DFT results

crystal; symmetry; system; theory; Voronoi atomic spin population ρ [electrons]; net s-electron spin within the atom's projector augmented-wave sphere [electrons]; p contribution to the site's PAW-sphere spin magnetisation [electrons]; N_d↑ − N_d↓ in the atom's PAW sphere [electrons]
beta-Si3N4; P63/m; C_Si–Ge_Si center, charge -1, spin 1/2, about C1 symmetry, nucleus: Si with 4 N at 1.73 to 1.77 Å, 2.99 Å from the atom with the most spin; HSE06; 0.022; 0.008; 0.011; 0.002